DFT results

According to DFT-r2SCAN, Ni₂NpGe₂ (I4/mmm) (remark: not the ground state) has a density of states within about 0.2 eV of the Fermi level of 1.151 states/eV per atom, a spin polarisation near the Fermi level of 18.36 % and a largest spin moment on one atom of 3.567 μB.
According to DFT-HSE06, IrB₂ (iridium diboride) (Pmmn) (at a pressure of 20 GPa) has a density of states within about 0.2 eV of the Fermi level of 0.203 states/eV per atom.
At the DFT-r2SCAN level, Mg₂Cr₄CAs (P-3m1) shows a density of states within about 0.2 eV of the Fermi level of 0.541 states/eV per atom, a spin polarisation near the Fermi level of -16.90 % and a largest spin moment on one atom of 3.729 μB.
At the DFT-PBEsol level, Sc₃Ga₂N₅ (I4/mmm) (with the lattice vectors of Ga₂Al₃N₅) shows a density of states within about 0.2 eV of the Fermi level of 0.015 states/eV per atom.
According to rSCAN, cubic perovskite BaNbO3 (Pm-3m) (+1% biaxial strain in the (111) plane) has a density of states within about 0.2 eV of the Fermi level of 0.257 states/eV per atom.
At the DFT-r2SCAN level, Li₈Ni (I4/mmm) shows a density of states within about 0.2 eV of the Fermi level of 0.421 states/eV per atom.
According to DFT-PBEsol, Hf3Mo2C3N2 (I4/mmm) has a density of states within about 0.2 eV of the Fermi level of 0.422 states/eV per atom.
According to rev-vdW-DF2, NbS₂ (niobium(IV) sulfide) (R-3m) has a density of states within about 0.2 eV of the Fermi level of 0.616 states/eV per atom and a mean Fermi velocity of 4.233 10⁵ m/s.
According to DFT-r2SCAN, Cu₇Ni₃ (C2/m) (biaxial ε∥ = +1%, (010) plane) has a density of states within about 0.2 eV of the Fermi level of 0.566 states/eV per atom, an energy relative to the unstrained cell of 1.102 meV/atom and a mean in-plane stress, positive in tension of 1.556 GPa.
According to vdW-DF, Al₅NiTaTi (P4/mmm) has a density of states within about 0.2 eV of the Fermi level of 0.757 states/eV per atom, a spin polarisation near the Fermi level of 23.31 % and a largest spin moment on one atom of 0.354 μB.
At the DFT-HSE06 level, NiAgCu5 (R3m) (+1% biaxial strain in the (0001) plane) shows a density of states within about 0.2 eV of the Fermi level of 0.323 states/eV per atom, an energy relative to the unstrained cell of 1.997 meV/atom and a mean in-plane stress, positive in tension of 2.271 GPa.
According to vdW-DF-cx, Sn₂Pd₄Mg₃ (P-3m1) has a density of states within about 0.2 eV of the Fermi level of 0.293 states/eV per atom.
At the PBEsol+SOC level, PdCo₂Nb₃Si₃ (P3m1) shows a density of states within about 0.2 eV of the Fermi level of 0.548 states/eV per atom.
According to DFT-r2SCAN, LiPd₂Mn (Fm-3m) has a density of states within about 0.2 eV of the Fermi level of 0.221 states/eV per atom, a mean Fermi velocity of 9.180 10⁵ m/s, a spin polarisation near the Fermi level of -4.65 % and a largest spin moment on one atom of 4.050 μB.
At the DFT-HSE06 level, Mn₂NbTe₆ (C2/m) shows a density of states within about 0.2 eV of the Fermi level of 0.440 states/eV per atom, a spin polarisation near the Fermi level of 34.62 % and a largest spin moment on one atom of 3.945 μB.
At the DFT-r2SCAN level, GaLa₂Te (Cmcm) shows a density of states within about 0.2 eV of the Fermi level of 0.663 states/eV per atom, a shear modulus (Hill average) of 30.16 GPa, a Young's modulus (Hill average) of 76.47 GPa, a Poisson's ratio (Hill average) of 0.268, a longitudinal speed of sound in a polycrystal of 3.903 km/s and a transverse speed of sound in a polycrystal of 2.198 km/s.